DFT results

At the LDA level, MgVPO6 in Cm, #8 (remark: doubtful: the cell and its end members may not have kept one structure) shows an energy of mixing from MgV2O6 and MgP2O6 in the C2/m structure of 4.310 meV/atom.